DFT results

hydrogen impurity diffusion along the Σ7 [1̄11](321) STGB of FCC iridium by r2SCAN (remark: this method missed its lab check) => segregation energy, E_seg, with respect to the most stable bulk site in Ir (negative for attraction) -0.75 eV